DFT results

Within r2SCAN meta-GGA, orthorhombic InAu6Y (space group Pmm2) is found to have an E_f of -0.42 eV per atom.